Computed values

Q: What does r²SCAN+rVV10 give for Cs1 F1 Mg6 N4 Na2 P6 Th4 (I4/mmm)?
A: The weighted surface energy of the Wulff shape is 0.54 J/m2, the Wulff area fraction of the main facet family is 64 %, the flatness of the equilibrium crystal shape is 4.4, the elongation of the Wulff polyhedron is 1, the sphericity of the Wulff shape is 0.66 and the nanoparticle formation energy (size 5 nm) is -1.303 eV/atom.

Task: estimate the r²SCAN+rVV10 result for Sb4 Se5 Te1 (P2_1/c).
Answer: E_f -0.2 eV/atom

Task: estimate the r²SCANh result for CuMg23Cd7GaO32 (P1).
Answer: E_f -2.4 eV/atom

Task: estimate the r²SCAN+rVV10 result for Al4 Cr6 Te15 Zn2 (P31m).
Answer: lowest optical phonon frequency at Γ 27 1/cm and ω_max(Γ) without LO-TO splitting 352 1/cm

Task: estimate the r²SCAN+rVV10 result for the (0001) surface of AcMg3Sb3 (R-3).
Answer: γ_surf 0.8 J/m2

Q: What does DFT (r2SCAN) give for a F1 Ir1 O15 Pt7(10-11) slab (R3)?
A: The γ_surf is 1.4 J/m2.

Task: estimate the r²SCAN, against HSE06's band edges result for Ru at an interstitial site in Ca2 O3 Sr1 (Fddd).
Answer: donor level below the CBM 1.94 eV, energy of the defect's acceptor level (E_VBM = 0) 3.96 eV and depth ΔE of the deepest defect level from the closer of E_c and E_v 2.04 eV

Task: estimate the DFT (r2SCAN) result for an Al5 Ga3 O12(010) slab (Cm).
Answer: γ_surf 2.1 J/m2

Task: estimate the DFT (r2SCAN) result for a Ga1 N2 Y1(100) slab (Pna2_1).
Answer: γ_surf 1.3 J/m2

Q: What does DFT (r2SCAN) give for O5 Si2 Sn1 (P2_1/c)?
A: The shear elastic modulus is 39 GPa and the E-modulus is 89 GPa.

Task: estimate the r²SCAN+rVV10 result for Cs3Ga2Mo3Te7 (C2/m).
Answer: weighted surface energy of the Wulff shape 0.28 J/m2, Wulff area fraction of the main facet family 34 %, flatness of the equilibrium crystal shape 1.23, elongation of the Wulff polyhedron 1.94, sphericity of the Wulff shape 0.87 and nanoparticle formation energy (size 5 nm) -0.615 eV/atom

Task: estimate the DFT (r2SCAN) result for Ir1 O3 Rb1 (P6_3/mmc).
Answer: E_f -1.2 eV/atom

Task: estimate the HSE06 with spin-orbit coupling result for Bi1 Se3 Y1 (R3m).
Answer: HSE06 direct–fundamental gap difference including SOC 0.00 eV and SOC-induced band gap narrowing (HSE06) 0.85 eV

Q: What does DFT (r2SCAN) give for an Er2 Pb1 Pt2 Sm3(102) slab (I-42m)?
A: The work function φ is 3.2 eV.

Task: estimate the r²SCAN+rVV10 result for Cs1 La1 Te2 (C2/m).
Answer: magnetic moment per atom 0.0 μ_B/atom

Task: estimate the r²SCAN+rVV10 result for Bi1 Te3 Zr4 (Pmmn).
Answer: magnetic moment per atom 0.0 μ_B/atom